First-principles data

revPBE gives elpasolite Rb2NaYF6 a calculated smallest direct gap of 6.518 eV.
PBE+D3 gives CdZnSn2O6 (R3) a calculated smallest direct gap of 1.061 eV.